Simulation summary

## InGaZnO4 [P2/m], S on O's site, with its cations ordered, on the O site with 3 In + 1 Zn neighbours at a mean 2.12 Å, net spin 0 μB at charge +4 and 1 μB at charge +3
HISS results
remark: it has rearranged away from the named sites; one charge is never the lowest (negative U); an unsure charge correction; such values missed their lab check
Franck–Condon relaxation energy in charge state +4 after a vertical transition from charge state +3: 3.25 eV
Huang–Rhys factor in charge state +4, starting from the geometry of charge state +3: 69
effective phonon energy ħΩ in charge state +4, along the +4/+3 configuration coordinate: 46 meV
effective phonon energy ħΩ in charge state +3, along the +4/+3 configuration coordinate: 22 meV

## SiH2OCH3 adspecies on the Si termination of TaSi2(10-12)
rev-vdW-DF2 results
remark: the surface itself rearranges
net QTAIM charge on the adsorbate: -0.75 e
ΔΦ (after minus before adsorption) at one adsorbate per 1.53 nm²: -0.52 eV
harmonic ν_max of the adsorbate: 3055 cm⁻¹

## half-Heusler MgPdSb
r²SCAN + Boltzmann transport results
remark: this method missed its lab check
electron mean free path λ at 295 K, from the ρλ product and the phonon-limited resistivity: 11.1 nm
current-weighted average mean free path of electrons at 295 K: 11.8 nm

## hexagonal Ru [P63/mmc], (0001) cleavage with Ca replacing Ru atoms at the fracture plane, Ca coverage 3.95 atoms nm⁻² or 1 per 4 primitive 1×1 cells, no net cell charge, cleavage through a 2.13 Å interlayer gap
r2SCAN meta-GGA results
unrelaxed separation energy at an opening displacement of 2.2 Å: 4.456 J m⁻²
ideal work of separation (rigid, fully separated): 4.946 J m⁻²